DFT results

PET-MAD-S 1.6 (machine-learned potential) gives monoclinic lutetium tantalum sulfide (LuTaS4) (C2/c) ([001] axis strained uniaxially by +0.5%) an energy relative to the unstrained cell of 0.216 meV/atom and a uniaxial stress, positive in tension of 0.646 GPa.